First-principles data

Formula & Symmetry & Theory & Mean atomic volume [A^3/atom] \\
\hline
InAl$_{3}$N$_{4}$ & #156 & DFT (LDA) & 11 \\